DFT results

| crystal | case | functional | remark | Hill-averaged bulk modulus [GPa] | isotropic aggregate shear modulus, (GV + GR)/2 [GPa] |
|---|---|---|---|---|---|
| polar orthorhombic (Pca21) Hf0.5Zr0.5O2 with La on 6.25% of the cation sites, Ti on 3.12% of the cation sites and compensating vacancies on 1.56% of the O sites | stress-free, one quasi-random Zr15Hf14La2TiO63 cell | DFT-PBEsol | not checked against measurements | 193 | 93 |
| t-ZrO2:Mn (P42/nmc) with 6.25% Mn on the cation sublattice and 3.12% charge-compensating V_O on the O sublattice | zero external stress, random alloy modelled by one Zr30Mn2O62 SQS | r2SCAN+rVV10 | not checked against measurements | 175 | 66 |
| Al-doped ferroelectric orthorhombic HfO2 (Pca2_1) with 12.5% of the cations substituted, the dopants clustered on neighboring sites and charge-compensating vacancies on 3.12% of the O sites | unstrained Hf28Al4O62 supercell | DFT (LDA) | not checked against measurements | 202 | 99 |
| Al-doped polar orthorhombic HfO2 (Pca2₁) with Al on 6.25% of cation sites, compensating vacancies on 1.56% of O sites, and the dopants filling adjacent cation planes normal to b in turn | unstrained Hf30Al2O63 supercell | DFT (r2SCAN) | not checked against measurements | 191 | 98 |
| Mg-W co-doped m-ZrO2 (P21/c), 3.12 cat% Mg and 3.12 cat% W | zero external stress, random alloy modelled by one Zr30MgWO64 SQS | r2SCAN+rVV10 | not checked against measurements | 164 | 90 |
| monoclinic (P21/c) ZrO2 with Si on 3.12% of the cation sites and uncompensated vacancies on 3.12% of the O sites | stress-free, one quasi-random Zr31SiO62 cell | r2SCAN+rVV10 | not checked against measurements | 159 | 84 |
| Y-doped polar orthorhombic ZrO2 (Pca2₁) with Y on 6.25% of cation sites, compensating vacancies on 1.56% of O sites, and the dopants filling adjacent cation planes normal to b in turn | unstrained Zr30Y2O63 supercell | DFT (LDA) | not checked against measurements | 217 | 101 |
| Gd,Ti-codoped polar orthorhombic (Pca2_1) Hf0.5Zr0.5O2 with Gd on 12.5% and Ti on 6.25% of the cation sites and compensating vacancies on 3.12% of the O sites | zero external stress, random alloy modelled by one Hf13Zr13Gd4Ti2O62 SQS | r2SCAN+rVV10 | not checked against measurements; the polar phase is strongly distorted | 209 | 91 |
| ZrO2 in the tetragonal P42/nmc phase with 12.5% gallium and 12.5% tantalum substitution on the cation sublattice | zero external stress, random alloy modelled by one Zr24Ga4Ta4O64 SQS | r2SCAN+rVV10 | not checked against measurements; the tetragonal cell is distorted, and is tetragonal only on average | 174 | 47 |
| cation-codoped polar orthorhombic HfO2 containing Al (3.12% of cation sites) and Ta (3.12% of cation sites) | zero external stress, random alloy modelled by one Hf30AlTaO64 SQS | DFT-PBEsol | not checked against measurements | 212 | 110 |
| tetragonal ZrO2 (P42/nmc) whose cation sites are 3.12% Ga and 3.12% Sc and whose O sites are 1.56% vacant for charge compensation | zero external stress, random alloy modelled by one Zr30GaScO63 SQS | r2SCAN+rVV10 | not checked against measurements | 190 | 71 |
| La-Ta co-doped m-ZrO2 (P21/c), 6.25 cat% La and 6.25 cat% Ta | zero external stress, random alloy modelled by one Zr28La2Ta2O64 SQS | r2SCAN+rVV10 | not checked against measurements | 145 | 85 |
| ZrO2 in the monoclinic P21/c structure, Al content 6.25% of cation sites, oxygen-vacancy content 1.56% compensating and 3.12% uncompensated, per oxygen site | zero external stress, random alloy modelled by one Zr30Al2O61 SQS | r2SCAN+rVV10 | not checked against measurements | 162 | 84 |
| tetragonal (P42/nmc) HfO2 with Al on 6.25% of the cation sites, Si on 3.12% of the cation sites and compensating vacancies on 1.56% of the O sites | stress-free, one quasi-random Hf29Al2SiO63 cell | r2SCAN+rVV10 | not checked against measurements; the tetragonal cell is distorted, and is tetragonal only on average | 206 | 68 |
| monoclinic (P21/c) HfO2 with Gd on 6.25% and Sc on 6.25% of cation sites and compensating vacancies on 3.12% of O sites | zero external stress, random alloy modelled by one Hf28Gd2Sc2O62 SQS | r2SCAN+rVV10 | not checked against measurements | 194 | 93 |
| Sc,F-codoped polar orthorhombic ZrO2 (Pca2₁) with Sc on 3.12% of cation sites and F on 1.56% of anion sites | zero external stress, random alloy modelled by one Zr31ScO63F SQS | DFT-PBEsol | not checked against measurements | 206 | 103 |